| crystal | symmetry | functional | E_f [eV atom⁻¹] |
|---|---|---|---|
| orthorhombic Nb-W compound NbW | Cmme | PBEsol | -0.04 |